Relaxed structures from a DFT study of Co on Au's site at the 1/2⟨110⟩ 60° dislocation in Au (Fm-3m)

They can include metastable forms and reference structures, such as a clean host or a free molecule. Learned potentials proposed many of the starting structures, and made any amorphous part.

The defect in the dipole's cell (Au629Co, net moment 1.8 μB), relaxed in PBEsol with the first 423 atoms held:
630
Lattice="43.9403 0 -0.7218 1.2405 28.2963 0.7132 0 0 8.6613" pbc="T T T"
Au 20.598 1.246 -0.286
Au 22.343 3.484 -0.265
Au 42.462 10.467 -0.264
Au 44.093 12.923 -0.321
Au 29.203 5.614 -0.243
Au 34.266 5.583 -0.192
Au 24.117 5.735 -0.234
Au 30.933 7.942 -0.177
Au 25.957 8.037 -0.189
Au 40.888 8.031 -0.162
Au 37.557 10.347 -0.157
Au 39.202 12.779 -0.186
Au 41.219 1.049 -0.068
Au 39.33 5.637 -0.109
Au 35.922 7.942 -0.146
Au 32.637 10.303 -0.128
Au 27.719 10.375 -0.126
Au 42.842 3.41 -0.025
Au 24.541 12.894 -0.036
Au 21.354 15.452 0.074
Au 19.93 20.302 0.224
Au 3.418 10.666 0.269
Au 1.867 8.208 0.388
Au 1.799 15.387 0.369
Au 20.11 27.293 0.397
Au 0.494 5.775 0.713
Au 44.384 24.811 0.692
Au 2.457 1.239 0.805
Au 4.097 3.591 0.917
Au 7.662 1.351 1.085
Au 18.012 1.334 1.193
Au 12.848 1.4 1.218
Au 19.751 3.582 1.217
Au 31.735 5.588 1.218
Au 26.666 5.664 1.198
Au 21.545 5.822 1.233
Au 5.761 5.899 1.224
Au 43.357 8.107 1.224
Au 40.011 10.398 1.245
Au 41.647 12.837 1.196
Au 43.294 15.285 1.17
Au 9.334 3.659 1.262
Au 14.542 3.7 1.284
Au 36.798 5.597 1.295
Au 16.305 5.97 1.303
Au 33.429 7.931 1.283
Au 28.44 7.978 1.257
Au 38.409 7.977 1.301
Au 23.492 8.119 1.263
Au 18.646 8.322 1.307
Au 30.175 10.324 1.317
Au 35.1 10.313 1.308
Au 25.274 10.454 1.323
Au 43.805 1.14 1.448
Au 40.27 3.332 1.357
Au 41.872 5.698 1.374
Au 11.007 5.981 1.366
Au 9.122 8.33 1.445
Au 13.89 8.419 1.369
Au 20.42 10.669 1.357
Au 15.572 10.831 1.417
Au 22.11 13.006 1.426
Au 10.721 10.801 1.496
Au 12.356 13.234 1.533
Au 17.24 13.196 1.471
Au 18.917 15.545 1.533
Au 4.005 22.616 1.545
Au 2.067 27.171 1.468
Au 5.866 10.718 1.619
Au 7.485 13.149 1.627
Au 9.132 15.587 1.625
Au 14.023 15.634 1.564
Au 20.619 17.889 1.6
Au 10.79 18.008 1.618
Au 15.715 18.008 1.606
Au 7.477 20.34 1.625
Au 12.456 20.394 1.639
Au 9.081 22.722 1.625
Au 5.604 24.982 1.56
Au 7.237 27.334 1.633
Au 4.296 8.295 1.67
Au 4.246 15.476 1.737
Au 5.88 17.917 1.686
Au 2.531 20.204 1.712
Au 17.445 20.357 1.665
Au 14.144 22.739 1.703
Au 19.211 22.674 1.725
Au 10.732 25.063 1.705
Au 0.971 10.565 1.813
Au 2.598 13.026 1.765
Au 0.98 17.745 1.847
Au 20.953 24.951 1.775
Au 15.841 25.058 1.786
Au 12.407 27.382 1.825
Au 17.54 27.356 1.858
Au 43.414 27.073 2.108
Au 1.488 3.501 2.22
Au 3.093 5.848 2.314
Au 5.052 1.319 2.366
Au 20.598 1.246 2.601
Au 10.262 1.38 2.627
Au 22.343 3.484 2.622
Au 6.723 3.623 2.591
Au 29.203 5.614 2.644
Au 42.462 10.467 2.623
Au 44.093 12.923 2.566
Au 44.024 20.101 2.555
Au 15.429 1.388 2.66
Au 11.938 3.695 2.737
Au 17.148 3.66 2.698
Au 34.266 5.583 2.695
Au 24.117 5.735 2.653
Au 18.942 5.908 2.709
Au 30.933 7.942 2.711
Au 35.922 7.942 2.741
Au 25.957 8.037 2.698
Au 40.888 8.031 2.725
Au 21.054 8.219 2.725
Au 37.557 10.347 2.73
Au 39.202 12.779 2.701
Au 41.219 1.049 2.819
Au 39.33 5.637 2.779
Au 8.383 5.939 2.796
Au 13.651 5.997 2.784
Au 11.514 8.386 2.846
Au 16.263 8.397 2.781
Au 32.637 10.303 2.759
Au 27.719 10.375 2.761
Au 22.843 10.556 2.78
Au 17.998 10.77 2.828
Au 42.842 3.41 2.863
Au 13.146 10.839 2.897
Au 24.541 12.894 2.851
Au 19.678 13.114 2.891
Au 14.798 13.238 2.943
Au 1.439 22.538 2.922
Au 3.031 24.902 2.941
Au 6.713 8.3 2.967
Au 8.297 10.752 2.992
Au 9.92 13.196 3.019
Au 21.354 15.452 2.961
Au 11.576 15.624 3.033
Au 16.472 15.608 2.99
Au 18.173 17.963 3.049
Au 6.548 22.679 3.028
Au 4.653 27.264 2.984
Au 5.044 13.1 3.134
Au 6.69 15.538 3.118
Au 8.333 17.971 3.086
Au 13.252 18.023 3.052
Au 4.998 20.283 3.091
Au 19.93 20.302 3.111
Au 9.963 20.378 3.069
Au 14.952 20.387 3.098
Au 11.613 22.74 3.112
Au 8.168 25.039 3.072
Au 3.418 10.666 3.156
Au 3.428 17.845 3.199
Au 16.676 22.719 3.165
Au 18.393 25.019 3.232
Au 13.289 25.069 3.204
Au 9.827 27.364 3.191
Au 1.867 8.208 3.275
Au 1.799 15.387 3.256
Au 20.11 27.293 3.284
Au 14.975 27.384 3.3
Au 0.494 5.775 3.6
Au 44.384 24.811 3.579
Au 2.457 1.239 3.692
Au 4.097 3.591 3.804
Au 7.662 1.351 3.972
Au 18.012 1.334 4.08
Au 12.848 1.4 4.105
Au 19.751 3.582 4.104
Au 9.334 3.659 4.149
Au 31.735 5.588 4.105
Au 26.666 5.664 4.085
Au 21.545 5.822 4.12
Au 5.761 5.899 4.111
Au 28.44 7.978 4.144
Au 43.357 8.107 4.111
Au 40.011 10.398 4.132
Au 41.647 12.837 4.083
Au 43.294 15.285 4.057
Au 40.27 3.332 4.244
Au 14.542 3.7 4.171
Au 36.798 5.597 4.182
Au 16.305 5.97 4.191
Au 33.429 7.931 4.17
Au 38.409 7.977 4.188
Au 23.492 8.119 4.15
Au 18.646 8.322 4.194
Au 30.175 10.324 4.204
Au 35.1 10.313 4.195
Au 25.274 10.454 4.21
Au 20.42 10.669 4.245
Au 43.805 1.14 4.335
Au 41.872 5.698 4.261
Au 11.007 5.981 4.253
Au 9.122 8.33 4.332
Au 13.89 8.419 4.257
Au 15.572 10.831 4.304
Au 22.11 13.006 4.313
Au 10.721 10.801 4.383
Au 12.356 13.234 4.42
Au 17.24 13.196 4.358
Au 18.917 15.545 4.42
Au 4.005 22.616 4.433
Au 5.604 24.982 4.447
Au 2.067 27.171 4.355
Au 5.866 10.718 4.506
Au 7.485 13.149 4.514
Au 9.132 15.587 4.512
Au 14.023 15.634 4.451
Au 20.619 17.889 4.487
Au 10.79 18.008 4.505
Au 15.715 18.008 4.493
Au 7.477 20.34 4.512
Au 12.456 20.394 4.526
Au 9.081 22.722 4.512
Au 7.237 27.334 4.52
Au 4.296 8.295 4.557
Au 4.246 15.476 4.624
Au 5.88 17.917 4.573
Au 2.531 20.204 4.599
Au 17.445 20.357 4.552
Au 14.144 22.739 4.59
Au 19.211 22.674 4.612
Au 10.732 25.063 4.592
Au 0.971 10.565 4.7
Au 2.598 13.026 4.652
Au 0.98 17.745 4.734
Au 20.953 24.951 4.662
Au 15.841 25.058 4.673
Au 12.407 27.382 4.712
Au 17.54 27.356 4.746
Au 43.414 27.073 4.996
Au 1.488 3.501 5.107
Au 3.093 5.848 5.201
Au 5.052 1.319 5.253
Au 44.024 20.101 5.442
Au 20.598 1.246 5.488
Au 10.262 1.38 5.514
Au 15.429 1.388 5.547
Au 22.343 3.484 5.51
Au 6.723 3.623 5.478
Au 29.203 5.614 5.531
Au 24.117 5.735 5.54
Au 42.462 10.467 5.51
Au 44.093 12.923 5.453
Au 11.938 3.695 5.624
Au 17.148 3.66 5.586
Au 34.266 5.583 5.582
Au 18.942 5.908 5.596
Au 30.933 7.942 5.598
Au 35.922 7.942 5.628
Au 25.957 8.037 5.586
Au 40.888 8.031 5.612
Au 21.054 8.219 5.612
Au 32.637 10.303 5.647
Au 37.557 10.347 5.617
Au 27.719 10.375 5.648
Au 39.202 12.779 5.588
Au 41.219 1.049 5.706
Au 39.33 5.637 5.666
Au 8.383 5.94 5.683
Au 13.651 5.997 5.671
Au 11.514 8.386 5.733
Au 16.263 8.397 5.668
Au 22.843 10.556 5.667
Au 17.998 10.77 5.715
Au 24.541 12.894 5.738
Au 42.842 3.41 5.75
Au 13.145 10.839 5.784
Au 19.678 13.114 5.778
Au 14.798 13.238 5.83
Au 21.354 15.452 5.848
Au 1.439 22.538 5.809
Au 3.031 24.902 5.828
Au 6.713 8.3 5.855
Au 8.297 10.752 5.879
Au 9.92 13.196 5.906
Au 11.576 15.624 5.92
Au 16.472 15.608 5.877
Au 13.252 18.023 5.939
Au 18.173 17.963 5.936
Au 6.548 22.679 5.916
Au 4.653 27.264 5.871
Au 3.418 10.666 6.043
Au 5.044 13.1 6.021
Au 6.69 15.538 6.005
Au 8.333 17.971 5.973
Au 4.998 20.283 5.978
Au 19.93 20.302 5.998
Au 9.963 20.378 5.956
Au 14.952 20.387 5.985
Au 11.613 22.74 5.999
Au 8.168 25.039 5.959
Au 1.799 15.387 6.143
Au 3.428 17.845 6.086
Au 16.676 22.719 6.052
Au 18.393 25.019 6.119
Au 13.289 25.069 6.091
Au 9.827 27.364 6.078
Au 1.867 8.208 6.162
Au 20.11 27.293 6.171
Au 14.975 27.384 6.187
Au 0.494 5.775 6.487
Au 44.384 24.811 6.466
Au 2.457 1.239 6.579
Au 4.097 3.591 6.692
Au 7.662 1.351 6.859
Au 43.294 15.285 6.944
Au 18.012 1.334 6.968
Au 12.848 1.4 6.992
Au 19.751 3.582 6.991
Au 9.334 3.659 7.037
Au 31.735 5.588 6.992
Au 26.666 5.664 6.973
Au 21.545 5.822 7.007
Au 5.761 5.899 6.998
Au 28.44 7.978 7.031
Au 23.492 8.119 7.038
Au 43.357 8.107 6.999
Au 40.011 10.398 7.019
Au 41.647 12.837 6.971
Au 40.27 3.332 7.131
Au 14.542 3.7 7.058
Au 36.798 5.597 7.069
Au 41.872 5.698 7.149
Au 11.007 5.981 7.14
Au 16.305 5.97 7.078
Au 33.429 7.931 7.057
Au 38.409 7.977 7.075
Au 18.646 8.322 7.081
Au 13.89 8.419 7.144
Au 30.175 10.324 7.091
Au 35.1 10.313 7.083
Au 25.274 10.454 7.098
Au 20.42 10.669 7.131
Au 43.805 1.14 7.223
Au 9.122 8.33 7.219
Au 15.572 10.831 7.191
Au 22.11 13.006 7.2
Au 17.24 13.196 7.245
Au 2.067 27.171 7.242
Au 10.721 10.801 7.27
Au 12.356 13.234 7.307
Au 18.917 15.545 7.307
Au 14.023 15.634 7.338
Au 4.005 22.616 7.32
Au 5.604 24.982 7.334
Au 4.296 8.295 7.444
Au 5.866 10.718 7.393
Au 7.485 13.149 7.402
Au 9.132 15.587 7.399
Au 20.619 17.889 7.374
Au 10.79 18.008 7.392
Au 15.715 18.008 7.38
Au 7.477 20.34 7.399
Au 12.456 20.394 7.413
Au 17.445 20.357 7.439
Au 9.081 22.722 7.399
Au 7.237 27.334 7.407
Au 2.598 13.026 7.539
Au 4.246 15.476 7.511
Au 5.88 17.917 7.461
Au 2.531 20.204 7.486
Au 14.144 22.739 7.477
Au 19.211 22.674 7.499
Au 20.953 24.951 7.549
Au 10.732 25.063 7.479
Au 0.971 10.565 7.586
Au 0.98 17.745 7.621
Au 15.841 25.058 7.56
Au 12.407 27.382 7.599
Au 17.54 27.356 7.633
Au 43.414 27.073 7.883
Au 1.488 3.502 7.994
Au 5.052 1.319 8.14
Au 3.093 5.848 8.088
Au 44.024 20.101 8.33
Au 10.262 1.38 8.401
Au 15.429 1.388 8.434
Au 6.723 3.623 8.365
Au 11.938 3.695 8.511
Au 17.148 3.66 8.472
Au 18.942 5.908 8.483
Au 21.054 8.219 8.499
Au 8.383 5.939 8.569
Au 13.651 5.997 8.558
Au 11.514 8.386 8.62
Au 16.263 8.397 8.555
Au 22.843 10.556 8.554
Au 17.998 10.77 8.602
Au 6.713 8.3 8.741
Au 13.146 10.839 8.671
Au 19.678 13.114 8.665
Au 14.798 13.238 8.717
Au 1.439 22.538 8.695
Au 3.031 24.902 8.715
Au 8.297 10.752 8.766
Au 9.92 13.196 8.793
Au 11.576 15.624 8.807
Au 16.472 15.608 8.764
Au 13.252 18.023 8.826
Au 18.173 17.963 8.823
Au 9.963 20.378 8.843
Au 6.548 22.679 8.802
Au 8.168 25.039 8.846
Au 4.653 27.264 8.757
Au 5.044 13.1 8.908
Au 6.69 15.538 8.892
Au 8.333 17.971 8.86
Au 4.998 20.283 8.865
Au 14.952 20.387 8.872
Au 11.613 22.74 8.886
Au 16.676 22.719 8.939
Au 3.428 17.845 8.973
Au 18.393 25.019 9.006
Au 13.289 25.069 8.977
Au 9.827 27.364 8.965
Au 14.975 27.384 9.074
Au 30.896 0.944 -0.38
Au 25.764 1.041 -0.359
Au 36.042 0.95 -0.28
Au 27.481 3.314 -0.309
Au 32.586 3.255 -0.285
Au 37.707 3.277 -0.156
Au 40.847 15.216 -0.2
Au 42.47 17.648 -0.217
Au 29.425 12.73 -0.065
Au 34.314 12.704 -0.105
Au 35.97 15.122 -0.088
Au 37.592 17.567 -0.058
Au 31.098 15.108 -0.015
Au 26.219 15.229 0.035
Au 32.737 17.531 0.033
Au 39.174 20.027 -0.023
Au 27.9 17.567 0.098
Au 23.052 17.791 0.144
Au 29.621 19.927 0.145
Au 34.38 19.935 0.087
Co 32.209 22.367 0.146
Au 37.444 22.373 0.121
Au 24.84 20.127 0.2
Au 26.967 22.424 0.214
Au 33.875 24.585 0.186
Au 28.727 24.666 0.224
Au 21.763 22.608 0.272
Au 39.129 24.687 0.31
Au 23.534 24.857 0.302
Au 30.443 26.938 0.263
Au 35.592 26.924 0.287
Au 25.278 27.09 0.323
Au 40.813 26.992 0.541
Au 42.772 22.468 0.582
Au 33.466 0.94 1.09
Au 28.333 0.974 1.065
Au 23.185 1.139 1.118
Au 30.033 3.273 1.135
Au 35.143 3.258 1.211
Au 24.92 3.387 1.151
Au 38.634 0.979 1.278
Au 36.759 12.732 1.305
Au 38.406 15.169 1.306
Au 40.022 17.603 1.319
Au 41.593 20.024 1.278
Au 31.87 12.702 1.362
Au 26.979 12.795 1.392
Au 33.532 15.109 1.394
Au 35.167 17.519 1.435
Au 28.657 15.142 1.455
Au 23.786 15.34 1.499
Au 30.327 17.518 1.513
Au 32.006 20.024 1.531
Au 36.767 19.986 1.492
Au 25.475 17.674 1.568
Au 27.246 20.015 1.62
Au 34.772 22.331 1.553
Au 29.662 22.355 1.594
Au 31.353 24.611 1.612
Au 36.512 24.645 1.645
Au 22.399 20.227 1.661
Au 40.097 22.418 1.672
Au 24.341 22.521 1.692
Au 26.132 24.751 1.706
Au 33.024 26.927 1.702
Au 27.865 26.997 1.732
Au 38.201 26.96 1.819
Au 22.69 27.198 1.807
Au 41.769 24.722 1.985
Au 30.897 0.947 2.506
Au 25.765 1.041 2.529
Au 36.049 0.957 2.607
Au 27.481 3.316 2.578
Au 32.586 3.256 2.602
Au 37.708 3.278 2.73
Au 40.847 15.216 2.688
Au 42.47 17.648 2.67
Au 29.424 12.729 2.822
Au 34.314 12.704 2.781
Au 35.97 15.123 2.799
Au 37.591 17.567 2.831
Au 31.098 15.106 2.872
Au 26.219 15.229 2.922
Au 32.738 17.525 2.915
Au 39.175 20.025 2.864
Au 27.9 17.569 2.985
Au 23.052 17.792 3.031
Au 29.637 19.937 3.028
Au 34.375 19.93 2.977
Au 32.235 22.364 2.999
Au 37.463 22.376 3.003
Au 24.841 20.128 3.089
Au 26.959 22.43 3.096
Au 33.948 24.646 3.082
Au 28.744 24.664 3.104
Au 30.448 26.94 3.147
Au 21.762 22.608 3.159
Au 39.141 24.691 3.196
Au 23.535 24.857 3.189
Au 35.617 26.945 3.173
Au 25.28 27.09 3.211
Au 40.819 26.994 3.428
Au 42.774 22.468 3.47
Au 33.47 0.946 3.979
Au 28.333 0.976 3.953
Au 23.185 1.139 4.004
Au 30.034 3.271 4.024
Au 24.92 3.387 4.038
Au 35.145 3.26 4.099
Au 38.639 0.983 4.166
Au 31.871 12.7 4.248
Au 36.759 12.732 4.192
Au 38.406 15.168 4.192
Au 40.022 17.603 4.206
Au 41.593 20.025 4.165
Au 26.979 12.796 4.279
Au 28.658 15.143 4.342
Au 33.533 15.102 4.282
Au 35.163 17.52 4.324
Au 23.786 15.342 4.386
Au 30.326 17.513 4.399
Au 32.003 19.949 4.45
Au 36.767 19.988 4.379
Au 25.477 17.677 4.455
Au 27.253 20.021 4.504
Au 22.398 20.227 4.548
Au 34.853 22.341 4.454
Au 29.587 22.359 4.502
Au 31.338 24.636 4.526
Au 36.543 24.66 4.536
Au 40.099 22.419 4.56
Au 24.339 22.523 4.579
Au 26.136 24.752 4.594
Au 33.027 26.938 4.59
Au 27.871 26.993 4.619
Au 38.213 26.969 4.708
Au 22.69 27.198 4.694
Au 41.769 24.723 4.874
Au 30.898 0.943 5.397
Au 25.764 1.041 5.415
Au 36.05 0.958 5.496
Au 27.481 3.316 5.466
Au 32.587 3.255 5.49
Au 37.708 3.279 5.619
Au 40.847 15.216 5.575
Au 42.47 17.648 5.557
Au 29.424 12.729 5.709
Au 34.315 12.702 5.669
Au 35.97 15.124 5.686
Au 37.591 17.567 5.716
Au 39.175 20.026 5.75
Au 31.098 15.104 5.76
Au 26.219 15.229 5.809
Au 32.74 17.518 5.812
Au 27.9 17.57 5.872
Au 23.052 17.791 5.918
Au 29.637 19.937 5.92
Au 34.374 19.934 5.862
Au 37.46 22.377 5.902
Au 24.841 20.128 5.972
Au 26.96 22.43 5.992
Au 32.223 22.367 5.954
Au 21.762 22.608 6.046
Au 33.947 24.647 5.951
Au 28.747 24.662 6.004
Au 30.451 26.934 6.042
Au 39.136 24.691 6.086
Au 23.535 24.857 6.076
Au 35.618 26.947 6.062
Au 25.279 27.09 6.097
Au 40.815 26.994 6.317
Au 42.771 22.468 6.357
Au 28.333 0.973 6.838
Au 33.467 0.939 6.867
Au 23.185 1.139 6.891
Au 30.033 3.272 6.91
Au 24.92 3.387 6.925
Au 35.144 3.257 6.987
Au 38.634 0.979 7.054
Au 31.87 12.7 7.136
Au 36.759 12.733 7.078
Au 38.406 15.169 7.08
Au 40.022 17.603 7.093
Au 41.592 20.025 7.053
Au 26.979 12.795 7.166
Au 28.657 15.142 7.229
Au 33.532 15.106 7.17
Au 35.167 17.519 7.212
Au 23.785 15.34 7.273
Au 30.328 17.518 7.285
Au 25.475 17.674 7.342
Au 36.766 19.987 7.265
Au 27.245 20.015 7.389
Au 32.003 20.016 7.369
Au 22.399 20.227 7.435
Au 34.77 22.339 7.356
Au 29.658 22.355 7.409
Au 40.093 22.418 7.447
Au 31.356 24.6 7.446
Au 36.511 24.649 7.428
Au 24.341 22.521 7.466
Au 26.132 24.75 7.48
Au 33.025 26.922 7.48
Au 27.865 26.996 7.503
Au 38.199 26.961 7.597
Au 22.69 27.198 7.581
Au 41.765 24.722 7.761
